Simulation summary

With DFT-r2SCAN, we obtain for La3Pt2Ge4 (C2/m) an avg. distance from Pt to its 3 NNs of 2.467 angstrom.